Simulation summary

According to HSE06 on r2SCAN geometries, a Zn atom (neighbours O at 1.99, 2.00 and 2.00 Å; nearest metal Zn at 2.70 Å; 1.91 Å from the defect) with the most spin in its sphere at an O vacancy holding one H (charge 0; as H on metal; the missing O was bonded to 1 Ga and 3 Zn; nearest metals Zn at 1.7 Å, Zn at 1.9 Å, Ga at 2.1 Å, Zn at 2.2 Å and In at 3.4 Å) in amorphous InGaZnO4 (remark: a learned potential made the glass; it may ionize in a larger cell; this form is never the stable one in HSE06) has a s-projected atomic spin population (PAW sphere) of 0.086 electrons, a p-projected spin density integrated over the atomic PAW sphere of 0.060 electrons and a d component of the site-projected spin magnetisation (PAW sphere) of -0.004 electrons. At the r2SCAN level, an H atom (neighbours Zn at 1.64 Å (which has 3 O), Zn at 1.84 Å (4 O); nearest O at 2.31 and 2.56 Å) at an O vacancy with one H 3.6 Å away (charge 0; as H on metal; the missing O was bonded to 1 In, 1 Ga and 2 Zn; the metals nearest to the vacant site are In at 2.0 Å, In at 2.0 Å, Zn at 2.1 Å, Ga at 2.6 Å and Zn at 3.3 Å) in amorphous oxide with a metal composition of In:Ga:Zn = 1:1:2 (remark: a learned potential made the glass; it may ionize in a larger cell; this form is never the stable one in HSE06) shows a s-projected atomic spin population (PAW sphere) of 0.004 electrons.